Computed values

formula & space group & case & method & result \\
\hline
Nb₃Ru₃Ga₂ & R3m & - & PET-MAD-S 1.6 (machine-learned potential) & elastic stiffness constant C44 70.68 GPa; isotropic Poisson ratio (VRH) 0.338; longitudinal sound velocity v_l (polycrystalline) 5.537 km s⁻¹; polycrystalline shear wave velocity 2.740 km s⁻¹; Debye characteristic temperature from elastic data 367.9 K \\
La₈Al₂Sb₂SeS₃ & C2/m & - & PBEsol & E_form -1.37 eV atom⁻¹ \\
ε-indium monoselenide & P6̄m2 & [112̄0] axis strained uniaxially by +2.4% & r2SCAN+D3(BJ) & atomic volume 29.9 Å³ per atom \\
In₂PSb & P4̄m2 & under 3 GPa pressure & r²SCAN & atomic volume 23.2 Å³ per atom \\